DFT results

DFT (r2SCAN) predicts that Cu2AgZn6 in C2/m has a nearest neighbours (Cu–Zn) of 2.51 Å and a nearest neighbours (Ag–Zn) of 2.74 Å.
r²SCAN+rVV10 gives titanium disulfide (TiS2) in R-3m a nearest neighbours (Ti–S) of 2.42 Å.
DFT (r2SCAN) predicts that Ni12Al4C in P4/mmm has a nearest neighbours (Ni–C) of 1.82 Å, a nearest neighbours (Ni–Al) of 2.45 Å and a nearest neighbours (Ni–Ni) of 2.47 Å.
DFT (r2SCAN) gives CrMnP in P-62m a nearest neighbours (Cr–P) of 2.34 Å and a nearest neighbours (Mn–P) of 2.52 Å.
r²SCAN+rVV10 predicts that AuPuBr4 in C2/c has a nearest neighbours (Au–Br) of 2.41 Å and a nearest neighbours (Pu–Br) of 2.87 Å.
DFT (r2SCAN) predicts that YZr2Pd9 in P4/mmm has a nearest neighbours (Zr–Pd) of 2.78 Å, a nearest neighbours (Pd–Pd) of 2.82 Å and a nearest neighbours (Y–Pd) of 2.85 Å.
DFT (r2SCAN) predicts that ZrAuIn in F-43m has a nearest neighbours (Au–In) of 2.80 Å and a nearest neighbours (Zr–Au) of 2.80 Å.
r²SCAN+rVV10 predicts that C15H23NO5 in P1 has a nearest neighbours (H–N) of 1.01 Å, a nearest neighbours (C–H) of 1.08 Å, a nearest neighbours (C–O) of 1.22 Å and a nearest neighbours (C–C) of 1.35 Å.
DFT (r2SCAN) predicts that Ni2Pt8Au in C2/m has a nearest neighbours (Ni–Pt) of 2.61 Å and a nearest neighbours (Pt–Au) of 2.78 Å.
DFT (r2SCAN) predicts that In6GaSn2 in P-3m1 has a nearest neighbours (In–Ga) of 2.76 Å and a nearest neighbours (In–Sn) of 3.32 Å.
DFT (r2SCAN) gives YPd4Ga6 in P-6m2 a nearest neighbours (Pd–Ga) of 2.52 Å and a nearest neighbours (Y–Ga) of 3.19 Å.
DFT (r2SCAN) predicts that Sc3TiC2S2 in P3m1 has a nearest neighbours (Ti–C) of 2.22 Å, a nearest neighbours (Sc–C) of 2.29 Å, a nearest neighbours (Ti–S) of 2.54 Å and a nearest neighbours (Sc–S) of 2.62 Å.
DFT (r2SCAN) gives YPdPtIn in P63mc a nearest neighbours (Pt–In) of 2.74 Å, a nearest neighbours (Pd–In) of 2.75 Å and a nearest neighbours (Y–Pt) of 3.00 Å.
r²SCAN+U gives Fe2TiO5 in P1 a nearest neighbours (Ti–O) of 1.83 Å and a nearest neighbours (Fe–O) of 1.88 Å.
r²SCAN+rVV10 gives Ba7PS5 in Cmcm a nearest neighbours (Ba–S) of 3.11 Å and a nearest neighbours (Ba–P) of 3.25 Å.
r²SCAN+U gives cobalt metavanadate (CoV2O6) in Amm2 a nearest neighbours (V–O) of 1.57 Å and a nearest neighbours (Co–O) of 1.96 Å.